Simulation summary

| crystal | case | theory | remark | result |
|---|---|---|---|---|
| breaking of the Si-O bond by H2O attack on Si(CH₃)₂(OH)-OSiH₃ (a molecular model of low-k organosilicate) in aqueous media | 3 further explicit waters, in pure water, associative path | PBE0-D3(BJ)/SMD//B3LYP-D4 | this method missed its lab check; the change with temperature is unreliable | log10 of the pseudo-first-order Eyring rate constant per bond in s⁻¹ at 80 °C in pure water -7.1; log10 of the pseudo-first-order Eyring rate constant per bond in s⁻¹ at 160 °C in pure water -5.1 |
| aqueous-phase scission of the silicon–germanium bond in SiH₃-GeH₃ (a molecular model for SiGe) by the HF₂⁻ ion | 3 further explicit waters, etchant at 1 mol/L, associative path | DLPNO-CCSD(T)/CBS//B3LYP-D4 plus ωB97M-V/SMD solvation | this method missed its lab check; the change with temperature is unreliable; ωB97M-V's barriers for Ge and SiGe are far above those from measured etch rates | log10 of the per-bond transition state theory rate in s⁻¹ at 80 °C in 1 M etchant -1.0 |
| wet-etch step in which HF in water breaks the Si-O bond of the SiO₂ cluster model Si(OSiH₃)₂(OH)-OSiH₃ | 3 further explicit waters, etchant at 1 mol/L, associative path | LC-ωPBE-D3(BJ)/SMD//B3LYP-D4 | this method missed its lab check; the change with temperature is unreliable | log10 of the per-bond transition state theory rate in s⁻¹ at 80 °C in 1 M etchant 1.9 |
| oxidative attack of aqueous H₂O₂, accompanied by the F⁻ ion, on the Ge–Si bond of the SiGe model cluster Ge(SiH₃)(OH)₂-SiH₃ | 3 further explicit waters, etchant at 1 mol/L, its parts already together, multistep oxidation | PBE0-D3(BJ)/SMD//B3LYP-D4 | this method missed its lab check; the change with temperature is unreliable; ωB97M-V's barriers for Ge and SiGe are far above those from measured etch rates | log10 of the Eyring rate constant per bond (s⁻¹) at 80 °C and 1 M preassociated etchant 1.3 |
| the aqueous cleavage of the Si-O bond of Si(OH)3-OH by HF2⁻ with NH4⁺ | 3 further explicit waters, etchant at 1 mol/L, its parts already together, associative path | r²SCAN-D4/SMD//B3LYP-D4 | this method missed its lab check; the change with temperature is unreliable | log10 of the Eyring rate constant per bond (s⁻¹) at 80 °C and 1 M preassociated etchant 5.2 |
| Si–Si bond oxidation in SiH(OH)₂-SiH₃ (Si cluster model) by aqueous HO₂⁻ | 3 further explicit waters, etchant at 1 mol/L, multistep oxidation | LC-ωPBE-D3(BJ)/SMD//B3LYP-D4 | this method missed its lab check; the change with temperature is unreliable | log10 of the per-bond transition state theory rate in s⁻¹ at 80 °C in 1 M etchant 5.3 |
| aqueous Si–Si bond cleavage in Si(OH)₃-SiH₃ (a cluster model of silicon) by H2O with the assistance of NH₃ | 3 further explicit waters, etchant at 1 mol/L, associative path | DLPNO-CCSD(T)/CBS//B3LYP-D4 plus ωB97M-V/SMD solvation | this method missed its lab check; the change with temperature is unreliable | log10 of the per-bond transition state theory rate in s⁻¹ at 80 °C in 1 M etchant 0.3 |
| aqueous cleavage of the Si-O bond of Si(CH3)-O at a corner of the cage Si4O6, whose other corners bear H (a cluster model of a low-k organosilicate) by HF | 3 further explicit waters, etchant at 1 mol/L, associative path | r²SCAN-D4/SMD//B3LYP-D4 | this method missed its lab check; the change with temperature is unreliable | log10 of the per-bond transition state theory rate in s⁻¹ at 80 °C in 1 M etchant 3.3 |
| splitting of SiCl(OH)₂-Cl at the Si-Cl bond by F⁻ under aqueous conditions | 3 further explicit waters, etchant at 1 mol/L, associative path | PBE0-D3(BJ)/SMD//B3LYP-D4 | this method missed its lab check; the change with temperature is unreliable | log10 of the per-bond transition state theory rate in s⁻¹ at 80 °C in 1 M etchant 6.1 |
| wet-etch step in which H₃PO₄ in water breaks the Sc-N bond of the ScN cluster model Sc(OH)₂(H₂O)-NHSc(OH)₂(H₂O) | 3 further explicit waters, etchant at 1 mol/L, a path on which the metal first binds the new group | LC-ωPBE-D3(BJ)/SMD//B3LYP-D4 | this method missed its lab check; the change with temperature is unreliable; rough, as its top isn't a saddle; the metal has fewer neighbors than in many solids, so may react far more easily than its film; the metal may hold too few waters; ωB97M-V's barriers on metals are below measured ones; forms with a further bridge, which can be much lower, were left out | log10 of the per-bond transition state theory rate in s⁻¹ at 80 °C in 1 M etchant 4.4; log10 of the per-bond transition state theory rate in s⁻¹ at 160 °C in 1 M etchant 6.2 |
| aqueous cleavage of the Ge-Si bond of GeH-Si at a corner of a ten-atom cage cut from silicon and capped with H, as on a (111) face, with Si elsewhere (a cluster model of SiGe) by OH⁻ | 3 further explicit waters, etchant at 1 mol/L, direct path with no adduct | r²SCAN-D4/SMD//B3LYP-D4 | this method missed its lab check; the change with temperature is unreliable; ωB97M-V's barriers for Ge and SiGe are far above those from measured etch rates | log10 of the per-bond transition state theory rate in s⁻¹ at 80 °C in 1 M etchant -7.4 |
| Ge–Ge oxidation by Cl₂(aq) in the GeH₂(GeH₃)-GeH₃ cluster model of Ge | 3 further explicit waters, etchant at 1 mol/L, one-step oxidation | ωB97M-V/C-PCM//B3LYP-D4 | this method missed its lab check; the change with temperature is unreliable; ωB97M-V's barriers for Ge and SiGe are far above those from measured etch rates | log10 of the per-bond transition state theory rate in s⁻¹ at 80 °C in 1 M etchant -8.0 |
| Si–C scission (cluster: SiF₃-CH₃, model for: low-k OSG, etchant: aq. HF₂⁻) | 2 further explicit waters, etchant at 1 mol/L, associative path | DLPNO-CCSD(T)/CBS//B3LYP-D4 plus ωB97M-V/SMD solvation | this method missed its lab check; the change with temperature is unreliable | log10 of the per-bond transition state theory rate in s⁻¹ at 80 °C in 1 M etchant -7.5 |
| oxidation of Si(OH)₃-SiH₃ (a cluster analogue of silicon) at its Si-Si linkage by H₂O₂ plus NH₃ in aqueous media | 3 further explicit waters, etchant at 1 mol/L, its parts already together, multistep oxidation | PBE0-D3(BJ)/SMD//B3LYP-D4 | this method missed its lab check; the change with temperature is unreliable | log10 of the Eyring rate constant per bond (s⁻¹) at 80 °C and 1 M preassociated etchant 3.9 |
| aqueous-phase scission of the germanium–oxygen bond in GeCl₃-OGeH₃ (a molecular model for GeO₂) by the HF₂⁻ ion | 3 further explicit waters, etchant at 1 mol/L, associative path | PBE0-D3(BJ)/SMD//B3LYP-D4 | this method missed its lab check; the change with temperature is unreliable; rough, as its top isn't a saddle | log10 of the per-bond transition state theory rate in s⁻¹ at 80 °C in 1 M etchant 4.9 |
| cleavage of the Si–N bond of the silicon nitride cluster model SiF₃-NHSiH₃ by NH₃ in aqueous solution | 3 further explicit waters, etchant at 1 mol/L, associative path | DLPNO-CCSD(T)/CBS//B3LYP-D4 plus ωB97M-V/SMD solvation | this method missed its lab check; the change with temperature is unreliable; ωB97M-V's Si-N barriers are far below those from measured etch rates | log10 of the per-bond transition state theory rate in s⁻¹ at 80 °C in 1 M etchant 3.8 |
| F⁻-mediated splitting of SiF₃-OSiF₃ (SiO₂ model cluster) at its Si–O bond under aqueous conditions | 3 further explicit waters, etchant at 1 mol/L, associative path | PBE0-D3(BJ)/SMD//B3LYP-D4 | this method missed its lab check; the change with temperature is unreliable | log10 of the per-bond transition state theory rate in s⁻¹ at 80 °C in 1 M etchant 6.3 |
| the aqueous cleavage of the Si-N bond of SiH(OH)2-NHSiH3 (a cluster model of silicon nitride) by OH⁻ | 3 further explicit waters, etchant at 1 mol/L, associative path | DLPNO-CCSD(T)/CBS//B3LYP-D4 plus ωB97M-V/SMD solvation | this method missed its lab check; the change with temperature is unreliable; ωB97M-V's Si-N barriers are far below those from measured etch rates | log10 of the per-bond transition state theory rate in s⁻¹ at 80 °C in 1 M etchant 3.9 |
| the aqueous oxidation of the Si-Si bond of Si(OH)3-SiH3 (a cluster model of silicon) by H2O2 with F⁻ | 3 further explicit waters, etchant at 1 mol/L, its parts already together, multistep oxidation | ωB97M-V/C-PCM//B3LYP-D4 | this method missed its lab check; the change with temperature is unreliable | log10 of the Eyring rate constant per bond (s⁻¹) at 80 °C and 1 M preassociated etchant 0.9 |
| the aqueous cleavage of the Ge-Cl bond of Ge(OH)3-Cl by HF with H3O⁺ | 3 further explicit waters, etchant at 1 mol/L, its parts already together, associative path | PBE0-D3(BJ)/SMD//B3LYP-D4 | this method missed its lab check; the change with temperature is unreliable | log10 of the Eyring rate constant per bond (s⁻¹) at 80 °C and 1 M preassociated etchant 4.3 |
| the aqueous cleavage of the Si-O bond of Si(OH)3-OSi(OH)3 (a cluster model of SiO2) by HF with HCl | 3 further explicit waters, etchant at 1 mol/L, its parts already together, associative path | PBE0-D3(BJ)/SMD//B3LYP-D4 | this method missed its lab check; the change with temperature is unreliable | log10 of the Eyring rate constant per bond (s⁻¹) at 80 °C and 1 M preassociated etchant 3.7 |
| GeH₂(SiH₃)-SiH₃ + ClO⁻ reaction in aqueous solution (Ge–Si bond oxidation, SiGe cluster model) | 3 further explicit waters, etchant at 1 mol/L, one-step oxidation | LC-ωPBE-D3(BJ)/SMD//B3LYP-D4 | this method missed its lab check; the change with temperature is unreliable; ωB97M-V's barriers for Ge and SiGe are far above those from measured etch rates | log10 of the per-bond transition state theory rate in s⁻¹ at 80 °C in 1 M etchant -0.3 |
| HF-mediated hydrolysis of the Si–Cl bond on halogen-etched silicon in aqueous media (cluster model: Si(SiH₃)₃–Cl) | 3 further explicit waters, etchant at 1 mol/L, associative path | DLPNO-CCSD(T)/CBS//B3LYP-D4 plus ωB97M-V/SMD solvation | this method missed its lab check; the change with temperature is unreliable; the vibrations don't confirm a saddle | log10 of the per-bond transition state theory rate in s⁻¹ at 80 °C in 1 M etchant 4.2 |
| Si-C bond-breaking step in wet etching of low-k SiCOH (modeled by the Si(OSiH₃)₃-CH₃ cluster) by H₃PO₄ in water | 3 further explicit waters, etchant at 1 mol/L, direct path with no adduct | r²SCAN-D4/SMD//B3LYP-D4 | this method missed its lab check; the change with temperature is unreliable | log10 of the per-bond transition state theory rate in s⁻¹ at 80 °C in 1 M etchant -15.0; log10 of the per-bond transition state theory rate in s⁻¹ at 160 °C in 1 M etchant -11.9 |
| aqueous cleavage of the Sn-O bond of Sn(CH3)(OH)2-OSn(OH)2CH3 (a cluster model of a tin-oxo resist) by F⁻ | 3 further explicit waters, etchant at 1 mol/L, a path on which the metal first binds the new group | LC-ωPBE-D3(BJ)/SMD//B3LYP-D4 | this method missed its lab check; the change with temperature is unreliable; the metal has fewer neighbors than in many solids, so may react far more easily than its film; the metal may hold too few waters; ωB97M-V's barriers on metals are below measured ones; forms with a further bridge, which can be much lower, were left out | log10 of the per-bond transition state theory rate in s⁻¹ at 80 °C in 1 M etchant 7.3 |
| aqueous wet-etch step in which water, with help from NH₃, breaks the Si-C bond of the low-k OSG model Si(OSiH₃)₃-CH₃ | 3 further explicit waters, etchant at 1 mol/L, associative path | PBE0-D3(BJ)/SMD//B3LYP-D4 | this method missed its lab check; the change with temperature is unreliable | log10 of the per-bond transition state theory rate in s⁻¹ at 80 °C in 1 M etchant -13.5 |
| aqueous oxidation of the Si-H bond of Si(OSiH3)3-H (a cluster model of silicon's native oxide) by H2O2 with NH3 | 3 further explicit waters, etchant at 1 mol/L, its parts already together, multistep oxidation | LC-ωPBE-D3(BJ)/SMD//B3LYP-D4 | this method missed its lab check; the change with temperature is unreliable | log10 of the Eyring rate constant per bond (s⁻¹) at 80 °C and 1 M preassociated etchant -5.1 |
| aqueous cleavage of the Si-C bond of Si(OH)3-C2H5 (a cluster model of a low-k film, as made or after a plasma) by F⁻ | 3 further explicit waters, etchant at 1 mol/L, associative path | DLPNO-CCSD(T)/CBS//B3LYP-D4 plus ωB97M-V/SMD solvation | this method missed its lab check; the change with temperature is unreliable | log10 of the per-bond transition state theory rate in s⁻¹ at 80 °C in 1 M etchant -14.3 |
| Ge-H cleavage by H2O(l) in Ge(OH)₃-H | 3 further explicit waters, in pure water, associative path | LC-ωPBE-D3(BJ)/SMD//B3LYP-D4 | this method missed its lab check; the change with temperature is unreliable; ωB97M-V's barriers for Ge and SiGe are far above those from measured etch rates | log10 of the pseudo-first-order Eyring rate constant per bond in s⁻¹ at 80 °C in pure water -10.4; log10 of the pseudo-first-order Eyring rate constant per bond in s⁻¹ at 160 °C in pure water -7.7 |
| Si–N bond scission by aqueous HF/H₃PO₄ in the SiN_x model cluster Si(NH₂)₃-N(SiH₃)₂ | 3 further explicit waters, etchant at 1 mol/L, its parts already together, associative path | r²SCAN-D4/SMD//B3LYP-D4 | this method missed its lab check; the change with temperature is unreliable; probably overstates the barrier, as another protonated group would leave first; ωB97M-V's Si-N barriers are far below those from measured etch rates | log10 of the Eyring rate constant per bond (s⁻¹) at 80 °C and 1 M preassociated etchant -5.2; log10 of the Eyring rate constant per bond (s⁻¹) at 160 °C and 1 M preassociated etchant -1.7 |
| Si–Cl bond rupture by F⁻(aq) in the post-halogen-etch silicon model cluster Si(SiH₃)₃–Cl | 3 further explicit waters, etchant at 1 mol/L, associative path | LC-ωPBE-D3(BJ)/SMD//B3LYP-D4 | this method missed its lab check; the change with temperature is unreliable; rough, as its top isn't a saddle | log10 of the per-bond transition state theory rate in s⁻¹ at 80 °C in 1 M etchant 5.9 |
| aqueous cleavage of the Si-Ge bond of Si(OSiH3)(GeH3)2-GeH3 (a cluster model of SiGe under its native oxide) by HF | 3 further explicit waters, etchant at 1 mol/L, associative path | ωB97M-V/C-PCM//B3LYP-D4 | this method missed its lab check; the change with temperature is unreliable; ωB97M-V's barriers for Ge and SiGe are far above those from measured etch rates | log10 of the per-bond transition state theory rate in s⁻¹ at 80 °C in 1 M etchant -2.2 |